{"compound": "YSc2N3", "space_group": "#71", "method": "DFT-PBE", "remark": "without LO-TO splitting", "maximum zone-center phonon frequency (no LO-TO splitting) [cm-1]": 534}
{"compound": "3R-WS2", "space_group": "R3m", "system": "+2% biaxial strain in the (10-10) plane", "method": "PBE+D3(BJ)", "lattice constant c [Å]": 18.49, "calculated density [g/cm³]": 7.629, "mean NN distance [Å]": 2.403, "shortest W–neighbor distance in the first coordination shell [Å]": 2.403, "longest W–neighbour distance in the first coordination sphere [Å]": 2.420, "(10-10) out-of-plane strain [%]": -0.542, "expt.": "unstrained WS2 (3R, R3m): a = 3.162, c = 18.35 Å, density 7.73 g/cm³"}
{"compound": "delafossite LuAgO2", "space_group": "R-3m", "system": "+1.5% uniaxial strain along [11-20], other dimensions held", "method": "PET-OMat-S (machine-learned potential)", "remark": "without LO-TO splitting", "maximum zone-center phonon frequency (no LO-TO splitting) [cm-1]": 590}
{"compound": "Mo4Se5S3", "space_group": "#8", "system": "uniaxially strained by -0.5% along [010]", "method": "DFT (LDA)", "harmonic average of the effective mass of holes over crystal directions [m_0]": 0.909, "strain energy [meV atom⁻¹]": 0.281, "stress along the uniaxial loading direction (positive for tension) [GPa]": -0.973}
{"compound": "In7P4As3", "space_group": "Cm", "system": "+2.4% biaxial strain in the (001) plane, other dimensions held", "method": "DFT-PBEsol", "strain energy [meV atom⁻¹]": 12.14, "direction-averaged in-plane stress σ_ip (positive for tension) [GPa]": 3.180}
{"compound": "Ba4Ti2PtO10", "space_group": "#64", "system": "uniaxial strain ∥ [010]: +3%, transverse dimensions constant", "method": "PET-MAD-S 1.6 (machine-learned potential)", "strain energy [meV atom⁻¹]": 6.263, "stress along the uniaxial loading direction (positive for tension) [GPa]": 4.203}
{"compound": "HfNbN2", "space_group": "#123", "method": "MACE-MPA-0 (machine-learned potential)", "atomic volume [A^3/atom]": 11.4}
{"compound": "WZrS3Se", "system": "sheet", "method": "GFN1-xTB (tight binding)", "computed band gap [eV]": 0.29}
{"compound": "Ge2Ga2Te5", "space_group": "#164", "system": "same cell size and shape as Ge2Sb2Te5", "method": "rVV10", "mean NN distance [Å]": 2.935, "mean Ga-site bond distance (CN = 6) [Å]": 3.056}
{"compound": "Zn6STe5", "space_group": "#8", "system": "+1% equibiaxial strain in (010)", "method": "PET-MAD-S 1.6+D3(BJ) (machine-learned potential)", "strain energy [meV atom⁻¹]": 1.805, "direction-averaged in-plane stress σ_ip (positive for tension) [GPa]": 1.041}
{"compound": "MgCo6Sn6", "space_group": "#191", "method": "PET-OMat-S (machine-learned potential)", "bulk modulus [GPa]": 122}
{"compound": "B2 MnAu", "space_group": "Pm-3m", "system": "+3% biaxial strain in the (111) plane", "method": "SevenNet-l3i5 (machine-learned potential)", "strain energy [meV atom⁻¹]": 17.87, "direction-averaged in-plane stress σ_ip (positive for tension) [GPa]": 5.640}